First-principles data

crystal, system, theory, remark, Gibbs free energy barrier at 25 °C (largest rise from the reactants or any preceding minimum) [kJ/mol]
aqueous oxidation of the Si-Sb bond of SiH2(OH)-SbH2 (a cluster model of antimony-doped silicon) by ClO⁻, "3 additional explicit water molecules, 1 M etchant, stepwise oxidation, alternative to the lowest pathway found", DLPNO-CCSD(T)/CBS//B3LYP-D4 plus ωB97M-V/SMD solvation, "this method missed its lab check; only the oxidant's O transfer was searched, and its Cl transfer may be much faster", 39.3